Calculated properties

Mo₂TiS₅Se (space group P3m1) was studied in HSE06+D3(BJ), where its ΔHf equals -1.13 eV/atom.